{"formula": "GeSb3Te6", "sg": "R3", "case": "(11-26) facet", "xc": "r2SCAN+rVV10", "surface energy [J/m^2]": 0.3}
{"formula": "Na5YO4", "sg": "Pbca", "case": "(111) facet", "xc": "DFT-r2SCAN", "surface energy [J/m^2]": 0.6}
{"formula": "CaCo2Si2", "sg": "I4/mmm", "case": "(001) facet, no spin", "xc": "DFT-r2SCAN", "surface energy [J/m^2]": 1.4}
{"formula": "SrNdGaO4", "sg": "I4mm", "case": "(101) surface", "xc": "DFT-r2SCAN", "remark": "may be polar", "surface energy [J/m^2]": 1.3}